Computed values

Calculations on Sc4HfRu (P4/mmm) with r2SCAN yield a 3d-projected electron count per Sc site in the occupied bands of 1.8, a scandium 3d band centre (filled states only, Fermi level at zero) of -1.36 eV, a 5d-projected electron count per Hf site in the occupied bands of 3.2, a hafnium 5d band centre (filled states only, Fermi level at zero) of -1.16 eV, a 4d-projected electron count per Ru site in the occupied bands of 7.5 and a ruthenium 4d band centre (filled states only, Fermi level at zero) of -2.27 eV.
With r2SCAN+U, we obtain for Ni<sub>4</sub>Cu<sub>3</sub>CaO<sub>12</sub> (#204) a shear modulus G of 95.2 GPa, a Young's modulus of 245 GPa, a Poisson's coefficient ν of 0.29, a ρ of 5.94 g/cm³, a bulk modulus of 192 GPa and a universal anisotropy of 0.00.
With r2SCAN, we obtain for SmPmLi<sub>2</sub>Se<sub>4</sub> (#10) a mean atomic volume of 24.4 Å³ per atom.
Calculations on Cu<sub>3</sub>Tl<sub>4</sub>F<sub>10</sub> (#139) with HSE06 yield a calculated E<sub>g</sub> (one spin channel) of 4.55 eV.
With r2SCAN+rVV10, we obtain for C16H11Cl3O5 (P-1) an average Bader charge of C of 0.25 e, an average Bader charge of H of 0.24 e, an average Bader charge of O of -1.21 e and an average Bader charge of Cl of -0.19 e.
With r2SCAN, we obtain for Cs2SrThO4 (P2/m) a splitting of the top two valence bands of 0.29 eV.
Calculations on InAu<sub>3</sub>Sr<sub>4</sub> (#25) with r2SCAN yield an average atomic basin volume of strontium from Bader analysis of 21.9 Å^3, an average atomic basin volume of gold from Bader analysis of 39.5 Å^3 and an average atomic basin volume of indium from Bader analysis of 41.2 Å^3.
Calculations on NaGeBr<sub>3</sub> (#161) with HSE06 yield a calculated energy band gap of 2.75 eV.
With r2SCAN, we obtain for BiCo<sub>5</sub>Y<sub>12</sub> (#71) an Y 4d partial density of states at the Fermi level per eV per Y atom of 0.48, a Co 3d partial density of states at the Fermi level per eV per Co atom of 0.40, a Bi 6s partial density of states at the Fermi level per eV per Bi atom of 0.011 and a Bi 6p partial density of states at the Fermi level per eV per Bi atom of 0.14.
Calculations on In<sub>3</sub>NiSr (#107) with r2SCAN yield a reflectance at a wavelength of 450 nm of 58 %, a reflectance at a wavelength of 550 nm of 48 %, a reflectance at a wavelength of 633 nm of 57 % and a reflectance at a wavelength of 650 nm of 60 %.
Calculations on Ni<sub>2</sub>CaTl<sub>3</sub>F<sub>9</sub> (#164) with r2SCAN+U yield a largest sphere-integrated spin magnetic moment of 1.75 μB.
Calculations on AgPt<sub>2</sub>Fe (#166) with r2SCAN yield a Fe 3d partial density of states at the Fermi level per eV per Fe atom of 0.74, a Pt 5d partial density of states at the Fermi level per eV per Pt atom of 0.47 and an Ag 4d partial density of states at the Fermi level per eV per Ag atom of 0.039.
With r2SCAN+rVV10 shifted to the HSE06 gap, we obtain for Cs3Tl2Cl9 (R-3c) a long-wavelength limit of the optical refractive index n<sub>∞</sub> of 1.85, an ε<sub>∞</sub> of 3.42, an optical constant n at 589 nm of 1.91, a double refraction at long wavelengths of 0.043, an optical birefringence at 589 nm of 0.057 and an Abbe no. of 18.
Calculations on NbHfY<sub>2</sub>N<sub>4</sub> (#10) with r2SCAN yield a shortest Hf–N bond length of 2.25 Å, a shortest Nb–N bond length of 2.26 Å and a shortest Y–N bond length of 2.40 Å.
Calculations on V5Te8 (C2/m) with r2SCAN+rVV10 yield an average Bader charge of V of 1.14 e and an average Bader charge of Te of -0.71 e.
Calculations on Hf<sub>5</sub>YN<sub>6</sub> (#12) with r2SCAN yield a light transmittance τ<sub>v</sub> of a 10 nm layer of 70 %, a hyperbolic spectral bandwidth Δ(ħω) of 0.00 eV and an average interband contribution to Im(ε) in the 800–2500 nm range of 7.6.
With r2SCAN, we obtain for Ta<sub>2</sub>TiC<sub>2</sub> (#15) a 3d-projected electron count per Ti site in the occupied bands of 2.8, a titanium 3d band centre (filled states only, Fermi level at zero) of -2.70 eV, a 5d-projected electron count per Ta site in the occupied bands of 3.8, a tantalum 5d band centre (filled states only, Fermi level at zero) of -3.38 eV, a 2p-projected electron count per C site in the occupied bands of 3.3 and a carbon 2p band centre (filled states only, Fermi level at zero) of -4.38 eV.
Calculations on Zn<sub>3</sub>CoSc (#2) with r2SCAN yield an average Bader charge of Sc of 1.49 e, an average Bader charge of Co of -0.88 e and an average Bader charge of Zn of -0.20 e.
Calculations on NpPdBa<sub>2</sub>S<sub>6</sub> (#12) with r2SCAN+rVV10 yield a shortest Pd–S bond length of 2.40 Å, a shortest Np–S bond length of 2.59 Å and a shortest Ba–S bond length of 3.16 Å.
Calculations on NaBaZrF7 (Pnma) with r2SCAN shifted to the HSE06 gap yield a long-wavelength limit of the optical refractive index n<sub>∞</sub> of 1.52, an ε<sub>∞</sub> of 2.31, an optical constant n at 589 nm of 1.53, a double refraction at long wavelengths of 0.026, an optical birefringence at 589 nm of 0.027 and an Abbe no. of 89.
Calculations on Ta<sub>3</sub>Bi<sub>7</sub>O<sub>18</sub> (#12) with r2SCAN shifted to the HSE06 gap yield a long-wavelength limit of the optical refractive index n<sub>∞</sub> of 2.32, an ε<sub>∞</sub> of 5.39, an optical constant n at 589 nm of 2.41, a double refraction at long wavelengths of 0.055, an optical birefringence at 589 nm of 0.058 and an Abbe no. of 21.
With r2SCAN, we obtain for Ni<sub>6</sub>Ti<sub>2</sub>Zr (#2) a density of states at the Fermi energy of 0.61 per eV per atom.
Calculations on UK<sub>2</sub>Br<sub>6</sub> (#162) with r2SCAN+rVV10 yield a saturation magnetisation μ_0M_s of 0.067 T.
Calculations on Ga<sub>2</sub>Cu<sub>5</sub>Y (#71) with r2SCAN yield an Im ε<sub>inter</sub> at ħω = 3 eV of 7.5 and an Im ε<sub>inter</sub> at ħω = 5 eV of 7.5.
With r2SCAN, we obtain for ZnCuPdSr (#160) a second-order elastic constant C<sub>11</sub> of 122 GPa, a second-order elastic constant C<sub>12</sub> of 52.5 GPa, a second-order elastic constant C<sub>13</sub> of 25.6 GPa, a second-order elastic constant C<sub>33</sub> of 83.6 GPa, a second-order elastic constant C<sub>44</sub> of 15.1 GPa and a second-order elastic constant C<sub>14</sub> of 3.1 GPa.
Calculations on Cs<sub>8</sub>Sb<sub>2</sub>Se (#71) with r2SCAN+rVV10 yield an energy above hull (E<sub>hull</sub>) of 14 meV atom⁻¹, a cohesive energy of the solid of 2.09 eV atom⁻¹, a ρ of 4.39 g/cm³ and an E<sub>form</sub> (SOC) of -0.768 eV atom⁻¹.
Calculations on BaLiClF<sub>2</sub> (#63) with r2SCAN shifted to the HSE06 gap yield a long-wavelength limit of the optical refractive index n<sub>∞</sub> of 1.62, an ε<sub>∞</sub> of 2.62, an optical constant n at 589 nm of 1.63, a double refraction at long wavelengths of 0.027, an optical birefringence at 589 nm of 0.029 and an Abbe no. of 61.
Calculations on AlCuPd<sub>4</sub> (#12) with r2SCAN yield a mean atomic volume of 14.0 Å³ per atom.
With r2SCAN, we obtain for GaZn<sub>2</sub>CuY<sub>4</sub> (#166) (remark: metallic, and in good metals electrons carry most of the heat) a bulk/shear modulus ratio of 1.86, a v<sub>l</sub> of 4.51 km s⁻¹, a transverse acoustic velocity of 2.52 km s⁻¹, an average acoustic velocity of 2.81 km s⁻¹, a θ<sub>Debye</sub> of 297 K and a glass limit of κ<sub>lat</sub> of 0.67 W/m-K.
Calculations on AgCa<sub>2</sub>F<sub>6</sub> (#2) with r2SCAN yield a hydrostatic pressure coefficient of the energy gap of -47.7 meV/GPa, a calculated derivative of the band gap with respect to ln V of 3.28 eV, a calculated hydrostatic deformation potential of the lowest direct gap (dE/d ln V) of 2.64 eV, a volume dependence of the magnetic moment, ∂ln m/∂ln V of 0.15 and a bulk modulus of 68.8 GPa.
With r2SCAN+U+rVV10, we obtain for (NH<sub>4</sub>)<sub>2</sub>CrF<sub>5</sub>·6H<sub>2</sub>O (#165) an average electron effective mass of 32.00 m_e.
Calculations on TaRuPt2 (P4/mmm) with r2SCAN (remark: metallic, and in good metals electrons carry most of the heat) yield a bulk/shear modulus ratio of 1.93, a v<sub>l</sub> of 5.23 km s⁻¹, a transverse acoustic velocity of 2.90 km s⁻¹, an average acoustic velocity of 3.23 km s⁻¹, a θ<sub>Debye</sub> of 388 K and a glass limit of κ<sub>lat</sub> of 1.0 W/m-K.